{"formula": "scandium tin oxide Sc2SnO", "sg": "No. 152", "xc": "DFT-r2SCAN", "net magnetization [μB per atom]": 0.00}